Computed values

r2SCAN+rVV10 gives single Mg atom on freestanding pristine monolayer 1T-SnS2 (at the transition state for passing through) (remark: the spin state depends on the k-mesh) a Hirshfeld atomic spin moment, Mg of 0.00 μ_B and a total magnetic moment of 0 μ_B.